First-principles data

Li₂In₃Ge₃ (space group P6̄m2, No. 187) by r²SCAN -> net moment 0.0 μB/atom
Lu3Sc2Ge3 (space group P63/mcm) by r²SCAN -> net moment 0.0 μB/atom
HfSnO₄ (space group P2₁2₁2, No. 18) by r²SCAN -> net moment 0.0 μB/atom
Zn₃BeS₄ (space group P4̄m2, No. 115) by r²SCAN -> net moment 0.0 μB/atom
GeTaS₃ (space group Pnma, No. 62) by r²SCAN -> net moment 0.0 μB/atom
Ti₂Co (space group Fd3̄m, No. 227) by r²SCAN -> net moment 0.0 μB/atom
Ag₂Sc₃AsTe₄ (space group R3̄m, No. 166) by r²SCAN+rVV10 -> net moment 0.0 μB/atom
GeS (space group P63mc) by HSE06+D3 -> net moment 0.0 μB/atom
In₃O₄ (space group Fd3̄m, No. 227) by r²SCAN+rVV10 -> net moment 0.0 μB/atom
rocksalt magnesium monoxide by r²SCAN -> net moment 0.0 μB/atom
NaCaMgSbSe (space group P3m1) by r²SCAN -> net moment 0.0 μB/atom
SrTa₂N₄ (space group Pnma, No. 62) by HSE06 -> net moment 0.0 μB/atom
Ga₄SnGeTe₂ (space group I4̄2m, No. 121) by r²SCAN+rVV10 -> net moment 0.0 μB/atom
ScNb4Te4 (space group I4/m) by r²SCAN+rVV10 -> net moment 0.0 μB/atom
Ca₅IBr₄F₅ (space group P4/n, No. 85) by r²SCAN+rVV10 -> net moment 0.0 μB/atom
Cu₉Al₃Ge (space group P6₃/m, No. 176) by r²SCAN -> net moment 0.0 μB/atom
Ta₃CuAl₂C (space group Fd3̄m, No. 227) by r²SCAN -> net moment 0.0 μB/atom
Li₃Ti₄SbO₁₂ (space group R3, No. 146) by r²SCAN -> net moment 0.0 μB/atom
Se₈S (space group P2/c, No. 13) by r²SCAN+rVV10 -> net moment 0.0 μB/atom
Cs2HfF6 (space group P-3m1) by r²SCAN0 -> net moment 0.0 μB/atom
MgIn2S4 (space group Fd-3m) by r²SCAN -> net moment 0.0 μB/atom
Mg₃NiO₄ (space group P4/mmm, No. 123) by r²SCAN+U -> net moment 0.0 μB/atom
Pb₃Cd₂O₈ (space group P6₃mc, No. 186) by r²SCAN -> net moment 0.0 μB/atom
Cd₂ZnSe₂S (space group Cmc2₁, No. 36) by r²SCAN+rVV10 -> net moment 0.0 μB/atom
Mg₂PtSi (space group P6₃/mmc, No. 194) by HSE06+D3 -> net moment 0.0 μB/atom
CaAl₂C₂ (space group P6₃/mmc, No. 194) by r²SCAN -> net moment 0.0 μB/atom
Ni5PdS4 (space group C2) by r²SCAN -> net moment 0.0 μB/atom
chalcopyrite zinc germanium diphosphide by r²SCANh -> net moment 0.0 μB/atom
Fe₃Rh (space group Fm3̄m, No. 225) by r²SCAN -> net moment 2.4 μB/atom; vs experiment: Fe0.75Rh0.25 (alloy): saturation moment per atom 2.39 μB (0 K)
NaCaTi₂W₂FeCo₃As₆ (space group Pm, No. 6) by r²SCAN -> net moment 0.0 μB/atom
Heusler Co₂MnSn by r²SCAN (remark: the magnetic order is undecided) -> net moment 1.3 μB/atom; vs experiment: saturation moment per atom 1.27 μB
Pt₆HfO₈ (space group Fm3̄m, No. 225) by r²SCAN -> net moment 0.0 μB/atom